crystal; symmetry; functional; incompressibility [GPa]; observed
BaCrO₆SrW; F4̄3m, #216; r2SCAN; 181; -
La₂OTh; P4/nmm, #129; r2SCAN+rVV10; 55; -
Al₂Ca₃Ge₃O₁₂; I4₁/acd, #142; r2SCAN; 159; -
PbBO3; R-3c; r2SCAN; 101; -
Cd₂I₆Zn; Ccce, #68; r2SCAN; 9; -
ordered Ga₀.₅Al₀.₅F₃; Imma, #74; r2SCAN; 76; -
CaCo₂RuSb₄TaTiV; R3m, #160; PBEsol; 111; -
Ca₂La₂Li₁₂Te₃; P4/nmm, #129; PBEsol; 23; -
BiLaO₄; C2/c, #15; r2SCAN+rVV10; 131; -
C₃HgSi₃; Pm3̄n, #223; r2SCAN; 178; -
SiTe; Cmc21; r2SCAN+rVV10; 28; -
LiGa2SbTe2; I-4m2; r2SCAN+rVV10; 38; -
O₁₆V₇W; Fmmm, #69; r2SCAN; 238; -
O₈TlV₃; P2₁/m, #11; r2SCAN; 18; -
Cu₂Mg; Fd3̄m, #227; PBEsol; 105; bulk modulus 88.8 GPa (single crystal, 200 K, adiabatic, from single-crystal elastic constants)
LiNiO₂; P2₁/m, #11; r2SCAN+U; 136; -
La₂NiTe₆; Amm2, #38; r2SCAN; 57; -
Hf₄MgS₈; F4̄3m, #216; r2SCAN+rVV10; 67; -
Al₄BaSnTe₈; C2, #5; r2SCAN; 17; -
α′-Ag₃In; -; r2SCAN+rVV10; 101; -
As₄GaNa; Pnma, #62; r2SCAN+rVV10; 38; -
CoCuFe₄; P3m1, #156; r2SCAN; 178; -
Br₄Ca₅Sn; I4/m, #87; r2SCAN; 27; -
LaMgY₂; R3̄m, #166; r2SCAN; 34; -